Calculated properties

Compound & Space group & System & Method & Remark & Result \\
\hline
trigonal lithium platinum bromide (Li$_{2}$PtBr$_{6}$) & P$\bar{3}$1m & - & r2SCAN+D3(BJ) & - & hole mass (harmonic mean over directions) 1.656 m_e \\
monoclinic ordered SrTe$_{1.5}$Se$_{1.5}$ & Cm & - & DFT-PBEsol & - & hole mass (harmonic mean over directions) 0.254 m_e; shear modulus (Hill average) 24.37 GPa; Young's modulus (Hill average) 60.62 GPa; highest zone-centre vibration of the computed cell 186.5 cm⁻¹; median energy of the optical transitions 2.419 eV; energy of mixing from SrTe3 and SrSe3 in the P-421m structure -47.36 meV/atom \\
trigonal beryllium zinc telluride (BeZnTe$_{2}$) & P3m1 & - & DFT-PBEsol & - & hole mass (harmonic mean over directions) 0.301 m_e; shear modulus (Hill average) 30.12 GPa; Young's modulus (Hill average) 76.29 GPa; elastic constant C11 95.41 GPa; elastic constant C12 35.86 GPa \\
monoclinic Al1 Ga4 P3 Sb2 & Cm & - & DFT-PBEsol & doubtful & hole mass (harmonic mean over directions) 0.149 m_e \\
orthorhombic Cu2 S1 Se2 Si1 & Cmc2$_{1}$ & - & DFT (LDA) & - & hole mass (harmonic mean over directions) 0.666 m_e \\
tetragonal francium thallium chloride (FrTl$_{2}$Cl$_{3}$) & I4/mmm & - & DFT-r2SCAN & - & hole mass (harmonic mean over directions) 0.840 m_e \\
triclinic Ge6 Mg5 O24 Zn7 & P1 & - & PBEsol+D3(BJ) & doubtful & hole mass (harmonic mean over directions) 5.091 m_e \\
monoclinic indium aluminum phosphide (InAl$_{2}$P$_{3}$) & C2/m & - & DFT-r2SCAN & doubtful & hole mass (harmonic mean over directions) 0.361 m_e \\
Re2SSe2Te & P-1 & sheet, 1 layer & rVV10 & - & hole mass (harmonic mean over directions) 1.175 m_e \\
Sr3TaNbO8 & R3m & - & DFT (LDA) & doubtful & hole mass (harmonic mean over directions) 2.153 m_e \\
trigonal magnesium cadmium zinc selenide (MgCd$_{2}$ZnSe$_{4}$) & P3m1 & - & DFT-PBEsol & - & hole mass (harmonic mean over directions) 0.275 m_e; shear modulus (Hill average) 16.34 GPa; Young's modulus (Hill average) 44.42 GPa; elastic constant C11 74.07 GPa; elastic constant C12 42.48 GPa \\
rhombohedral strontium calcium nickel sulfide (Sr$_{7}$CaNi$_{2}$S$_{12}$) & R32 & - & optPBE-vdW & - & hole mass (harmonic mean over directions) 0.723 m_e \\